[r²SCANh] rhombohedral AgCuCl2 [R3m, rhombohedral]: computed E_gap = 1.49 eV
[PBEsol] Mn2SeTe [P3m1] (remark: not the ground state): lowest zone-centre optic mode frequency (negative when imaginary) = 26.65 cm^-1